{"compound": "β-Si3N4(0001) with 6.0 NH2 and 6.0 NH per nm²", "system": "band of the wag of NH2 bonded to two Si (one mode per cell) at the reacting site after the step N-MoF5* + N2H4 → N-MoF4(NHNH2)* + HF (earlier: MoF6 binds at N-H and loses F as HF; one surface proton had also moved), 1.5 nm² cell", "method": "r2SCAN+rVV10", "remark": "the product may have lower forms", "assigned motion's contribution to the vibrational band [%]": 70}
{"compound": "beta-Ga2O3", "space_group": "C2/m", "system": "Fe on Ga's site next to Mg on Ga's site, charge +1, spin 3/2, on the Ga site with 6 O at a mean 2.00 Å and the Ga site with 6 O at a mean 2.00 Å, about C1 symmetry, nucleus: Fe with 6 O at 1.75 to 1.98 Å, part of the defect and with the most spin", "method": "r2SCAN on HSE06 geometries", "remark": "the ground state is unsure", "∫(ρ↑ − ρ↓) dV over the atom's Voronoi cell [electrons]": 2.487}
{"compound": "monoclinic HfO2", "system": "F at an interstitial site next to Nb at the Hf position, charge +1, spin 1/2, about C1 symmetry, nucleus: Hf with 7 O at 2.06 to 2.22 Å, 2.18 Å from the atom with the most spin", "method": "PBEsol on HSE06 geometries", "remark": "the isotropic part lacks core polarization", "isotropic hyperfine coupling constant of ¹⁷⁷Hf [MHz]": -14.9, "axial part (A∥ − A_iso)/2 of the ¹⁷⁷Hf hyperfine tensor [MHz]": -0.58}
{"compound": "aqueous cleavage of the Si-O bond of Si(CH=CH2)(CH3)2-OSiH3 (a cluster model of a silylated oxide or low-k film) by water (helped by H3PO4)", "system": "associative pathway, 3 additional explicit waters, etchant concentration 1 mol/L", "method": "B3LYP-D4/C-PCM", "remark": "this method missed its lab check", "Gibbs energy change at 25 °C on going from the structure at the foot of the ωB97M-V barrier to the one at its top [kJ mol⁻¹]": 104.3}
{"compound": "a free-standing (101) film of 6 cation layers cut from anatase (I41/amd) TiO2", "system": "2×1 cell, bare, doped with 1 Be for Ti and 1 O vacancy per 39 Å² cell, dopants in the outermost cation layer", "method": "LDA on r2SCAN+rVV10 geometries", "remark": "the same calculation in r2SCAN+rVV10 missed its lab check", "E_seg(Be) vs. slab center, negative means segregation is favored [eV per Be]": -0.960}
{"compound": "a-InGaO (In:Ga = 1:5)", "system": "O atom (bonded to 4 Ga at 1.91 to 2.07 Å), pristine, quenched model 7", "method": "LAK on r2SCAN geometries", "remark": "such values missed their lab check; a learned potential made the glass", "nuclear quadrupole coupling constant C_Q of ¹⁷O [MHz]": 2.87}
{"compound": "a-InZnO (In:Zn = 1:5)", "system": "O atom (bonded to 1 In and 3 Zn; 3.10 Å from the defect) at an O vacancy (charge +2; the missing O was bonded to 4 Zn; nearest metals Zn at 1.9 Å, Zn at 1.9 Å, Zn at 2.1 Å, Zn at 2.3 Å and Zn at 3.4 Å)", "method": "LAK on r2SCAN geometries", "remark": "such values missed their lab check; a learned potential made the glass; includes a lasting rearrangement of the glass; the sign means little, as η is near 1", "nuclear quadrupole coupling constant C_Q of ¹⁷O [MHz]": 0.60}
{"compound": "hydroxylated bixbyite In2O3(111), with 3.4 bridging OH per nm²", "system": "C atom (in C12H33HfN4; bonded to 3 H and N; C-N 1.48 Å) of reacted Hf(NEtMe)4 (turned into C12H33HfN4 (with H from the slab, on O)), coverage 0.56 per nm²", "method": "r2SCAN ΔSCF on r2SCAN+rVV10 geometries", "remark": "not checked against measurements; other products may be lower", "carbon 1s core-electron binding-energy shift relative to C bonded to 3 H and N in gaseous Hf(NEtMe)4, averaged over 4 such atoms [eV]": -0.17, "initial-state C 1s chemical shift relative to C bonded to 3 H and N in gaseous Hf(NEtMe)4, averaged over 4 such sites [eV]": 0.61, "final-state part of the C 1s binding-energy shift vs. the mean of 4 C atoms bonded to 3 H and N in gas-phase Hf(NEtMe)4 [eV]": -0.78}
{"compound": "2H-MoS2", "space_group": "P63/mmc", "system": "Re on Mo's site next to interstitial H, 2H polytype, at the measured lattice, charge 0, atom: Re with 6 S at 2.33 to 2.87 Å, part of the defect", "method": "r²SCAN", "Re Bader charge q (ground state) [e]": 0.82}
{"compound": "Ge_Ga near the a-Al2O3/a-InGaZnO4 interface", "system": "within a-InGaZnO4, 0.2 Å beyond interface 2, first shell of 5 O", "method": "HISS", "remark": "one site in one model; shallow levels aren't counted", "most stable charge state over the full EF range of the a-InGaZnO4 bandgap [e]": 1}
{"compound": "amorphous InGaZn4O7 with an amorphous Al2O3 overlayer", "system": "added Sn atom (bonded to 6 O at 2.02 to 2.29 Å; 7.0 Å into the amorphous InGaZn4O7 from the interface) at Sn on Zn's site with added H (charge +3; 6.2 Å into the amorphous InGaZn4O7 from the interface) in a stack", "method": "r2SCAN ΔSCF on HSE06 geometries", "remark": "atoms' shifts narrowly missed their lab check; one small model of the interface; includes a wider rearrangement of the stack", "XPS binding energy of Sn 3d5/2 from the valence-band edge of amorphous InGaZn4O7, with single-line calibration to experiment [eV]": 485.53}
{"compound": "Ge(100)(2×1) with 0.5 ML OH and 0.5 ML H paired on each dimer, with OH confined to one side of the row", "system": "N atom (in C8H25HfN4; bonded to H, 2 C and Hf) of reacted Hf(NMe2)4 (turned into C8H26HfN4O (with H2O from the slab, on Ge and O)), θ = 0.78 nm⁻²", "method": "PBEsol ΔSCF on r2SCAN+rVV10 geometries", "remark": "not checked against measurements; other products may be lower", "ΔEB(N 1s) vs. N bonded to 2 C and 1 Hf in Hf(NMe2)4(g) [eV]": 1.51}